Calculated properties

r2SCAN molecular dynamics gives the recoil ejection of HfF3 from the surface of reconstructed m-HfO$_2$(001) (initially bare) with 2.8 per nm² of O→2 F substitutions (E$_{kick}$ = 30.52 eV away from the surface along its normal, on HfF$_3$ as a whole incl. bridging ligands, single run, 4 Hf-O and 3 F-Hf anchoring bonds, Hf 1.60 Å below the topmost atom, 1.06 nm² cell, 0 K) a perpendicular kinetic energy E$_⊥$ of HfF$_3$ at 92.49 fs of 10.34 eV, a perpendicular kinetic energy E$_⊥$ of HfF$_3$ at 109.76 fs of 9.14 eV, a perpendicular kinetic energy E$_⊥$ of HfF$_3$ at 129.3 fs of 7.83 eV, a perpendicular kinetic energy E$_⊥$ of HfF$_3$ at 148.64 fs of 6.52 eV, a perpendicular kinetic energy E$_⊥$ of HfF$_3$ at 173.13 fs of 5.07 eV and a perpendicular kinetic energy E$_⊥$ of HfF$_3$ at 197.13 fs of 4.01 eV.